DFT results

LDA run on cubic PbSrTi₂O₆ (Fm3̄m), using the BaSrTi₂O₆ cell parameters finished: B_0 = 181 GPa
PBEsol run on CaCu5-type YCu₅ (P6/mmm), under biaxial strain of -1.5% in the (0001) plane, other dimensions fixed finished: computed energy band gap = 0.0 eV
rev-vdW-DF2 run on trigonal MoSTe (P3m1), +0.5% (0001) biaxial strain finished: density of states within about 0.4 eV of the Fermi energy = 0.125 states/eV per atom
HSE06@PBE run on WRe₂S₃Se₃, two-dimensional structure finished: computed lowest direct bandgap = 0.984 eV
PBEsol run on monoclinic FeAl₂B₆ (C2/m) finished: total magnetic moment per atom = 0.2 μB/atom
LDA run on SnSb2Se2Te2 (R3m), +3% uniaxial strain along [1-100] finished: computed energy band gap = 0.0 eV
PET-OMAD-S (machine-learned potential) run on tetragonal GaAl₂As₃ (I4̄m2) finished: cell volume per atom = 23 A^3/atom
PBEsol run on monoclinic VNbO₄ (Pc) finished: shortest Nb nearest-neighbour distance = 1.921 angstrom, first-shell Nb bond distance (max.) = 2.073 angstrom
PBEsol run on trigonal ScGa₂N₃ (P3m1) finished: cell volume per atom = 12 A^3/atom
PET-MAD-S 1.6+D3(BJ) (machine-learned potential) run on trigonal ordered In₀.₇₅Ga₀.₂₅Se (P3m1), +0.5% (0001) biaxial strain finished: ΔE vs. the undeformed cell = 0.399 meV atom⁻¹, mean in-plane stress σ_∥ (positive = tensile) = 0.449 GPa
PBEsol run on SiZrO4 (P-4m2) finished: ΔH_f = -2.7 eV atom⁻¹ [experimental value: SiZrO4 (phase not stated): formation enthalpy = -2033.4 kJ/mol (298 K)]
PET-OMAD-S (machine-learned potential) run on beta-cristobalite SiO₂ (I4̄2d), +1% (001) biaxial strain finished: ΔE vs. the undeformed cell = 0.374 meV atom⁻¹, mean in-plane stress σ_∥ (positive = tensile) = 0.385 GPa